Simulation summary

We ran PET-OMat-S (machine-learned potential) on MnHfAs₂ (space group P3̄m1) and found that its Voigt–Reuss–Hill shear modulus is 49.33 GPa, its E_VRH is 120.9 GPa, its C11 is 133.9 GPa, its C12 is 47.15 GPa, its C13 is 50.35 GPa and its C33 is 102.2 GPa.
When the (100) surface of CsCdAs (space group P4/nmm) (9.2 Å film) is calculated with HISS, the conduction band minimum below the vacuum level is 2.18 eV.
When a V(Ge) (q = 0) center in Ca₃Ga₂Ge₂ (space group Immm) (35-atom supercell, elemental reference states) is calculated with PET-MAD-S 1.6 (machine-learned potential), the E_f is 2.28 eV.
We ran PBEsol on Ti₃Zn₂O(001) (space group P4₁32) (thickness t = 6.7 Å) and found that its E_surf is 2.23 J/m2.